DFT results

rev-vdW-DF2 gives the reaction N2H4* + F* → NH2NH* + HF* on Mo(111) a breaking N-H bond distance at the TS of 1.99 Å, a H-F separation at the saddle point for the nascent bond of 0.99 Å, a magnitude of the TS imaginary frequency with the slab atoms held fixed of 403 cm⁻¹, a total net Bader charge of the adsorbed species in the TS geometry of -0.67 e and a zero-point energy correction to the forward activation energy of -0.10 eV.

rev-vdW-DF2 predicts that the reaction Mo(NH3)Cl4* → Mo(NH2)Cl4* + H* on Mo/N-terminated β-Mo2N(001) has a breaking N-H bond distance at the TS of 1.34 Å, a magnitude of the TS imaginary frequency with the slab atoms held fixed of 1158 cm⁻¹, a total net Bader charge of the adsorbed species in the TS geometry of -1.19 e and a zero-point energy correction to the forward activation energy of -0.18 eV.